Simulation summary

Compound	Symmetry	Method	Formation energy from the elements [eV atom⁻¹]
tetragonal CuZrP₂	P4/nmm, #129	AM05	-0.87